First-principles data

PBE0 run on ordered Zr0.25Ti0.75O2 (Cmmm) finished: computed energy gap = 4.20 eV